When Hg3CdSeTe3 in Amm2 is calculated with HSEsol+SOC, the calculated E_LUMO − E_HOMO is 0.030 eV.
When a P substitutional on O (P_O) (site 4 of 4) in RbSO4F in P-1 (1-in-16 replacement) is calculated with optPBE-vdW, the calculated E_LUMO − E_HOMO is 1.351 eV.
When a Si substitutional on Ga (Si_Ga) in Ga3In5As8 in R3 (1-in-6 replacement) is calculated with BEEF-vdW, the calculated E_LUMO − E_HOMO is 0.000 eV.
We ran hybrid DFT (HSE06) on a Pt substitutional on Sn (Pt_Sn) in L12 SnPd3 in Pm-3m (1-in-8 replacement) and found that its calculated E_LUMO − E_HOMO is 0.000 eV.